Computed values

compound	space group	system	theory	remark	valence band maximum below the vacuum level [eV]	experiment
orthorhombic CrSBr	Pmmn, No. 59	nanosheet, 2 layers thick	HSE06 hybrid DFT	-	6.93	-
Hg2SSe	Cm	(010) surface, 4.3 Å film	DFT (PBEsol)	-	5.53	-
wurtzite MgSe (10-10) surface	P6_3mc, No. 186	thickness t = 7.3 Å	HSE06@PBE	-	6.95	-
trigonal SnGe (11-20) surface	P3m1, No. 156	H-passivated thin film, t = 4.3 Å	r2SCAN meta-GGA	-	5.08	-
CdSe	-	(10-10)-cut slab, around 15 Å in thickness	RPBE	-	5.61	-
half-Heusler ScPdSb (110) surface	-	thickness t = 8.9 Å	BLYP	-	3.56	-
rhombohedral Sb2Te3	R-3m, No. 166	nanosheet, 1 ML	HSE06 hybrid DFT	-	5.11	-
trigonal AlBNP (11-20) surface	P3m1, No. 156	thickness t = 9.5 Å	MS2	-	5.20	-
trigonal CdZnTe2 (11-20) surface	P3m1, No. 156	thickness t = 6.8 Å	PBE+D3(BJ)	-	5.48	-
Li4CdP2	R-3m	(11-20) surface, 8.7 Å film	HSE06@PBE	-	4.72	-
rhombohedral HfSiC2 (11-20) surface	R3m, No. 160	thickness t = 8.3 Å	WC	-	3.56	-
trigonal GeBrI	P3m1, No. 156	nanosheet, 1 ML	DFT-LDA	doubtful	6.14	-
trigonal WSSe	P-3m1, No. 164	nanosheet, 3 layers thick	r2SCAN+rVV10	doubtful	5.25	-
Si (001) surface	-	H-passivated thin film, t = 6.8 Å	DFT (PBEsol)	-	5.24	-
monoclinic InGaSe2	Pm, No. 6	nanosheet, 1 ML	PBE+D3(BJ)	-	5.92	-
monoclinic SnGeSb4Te8	P2/m, No. 10	nanosheet, 1 ML	HSE06@PBE	-	4.86	-
monoclinic Sn3S2Se4	Cm, No. 8	nanosheet, 1 ML	PBEsol+D3	doubtful	5.98	-
orthorhombic Cd2SiO4 (010) surface	Pbam, No. 55	thickness t = 4.9 Å	r2SCAN meta-GGA	-	4.85	-
rhombohedral AgInTe2 (11-20) surface	R3m, No. 160	thickness t = 9.3 Å	DFT (PBE)	-	5.01	-
HfTiO4	C2/m	(100) surface, 15.4 Å film	r2SCAN+rVV10	-	6.24	-
Sr2PdO3	-	(001)-cut slab, around 13 Å in thickness	rev-vdW-DF2	-	3.13	-
monoclinic ZrO2 (001) surface	-	thickness t = 7.8 Å	DFT-LDA	-	7.44	-
tetragonal SiO2 (110) surface	I-4, No. 82	thickness t = 12.5 Å	PBE0@PBE	-	9.90	SiO2 (amorphous): ionisation energy = 9.4 eV
alpha-PtO2	P6_3mc, No. 186	nanosheet, 2 layers thick	PBE+D3(BJ)	-	6.95	-
wurtzite LiCl (10-10) surface	-	thickness t = 10.2 Å	r2SCAN meta-GGA	-	7.84	-
orthorhombic BiSbSe3 (100) surface	Pnma, No. 62	thickness t = 11.6 Å	HSE06@PBE	-	5.49	-
monoclinic TiPtSe2Te2	Cm, No. 8	nanosheet, 1 ML	DFT-LDA	doubtful	4.97	-
Mo4SeS3Te4	-	nanosheet	DFT-LDA	doubtful	6.05	-
monoclinic HfTiS2Se2	P2/m, No. 10	nanosheet, 3 layers thick	r2SCAN+rVV10	-	5.88	-
hexagonal CsMgCl3	P63/mmc	(11-20) surface, 7.4 Å film	AM05	-	6.57	-
rhombohedral CNH6F	R3m, No. 160	nanosheet, 3 layers thick	HSEsol	doubtful	9.21	-
Ge3N4	-	(0001)-cut slab, around 8 Å in thickness	HSE06@PBE	-	6.78	-